First-principles data

At the HSE06 level, AgAlSi<sub>2</sub>As<sub>2</sub>P<sub>2</sub> [P-4, #81] shows a calculated band-gap energy of 1.65 eV.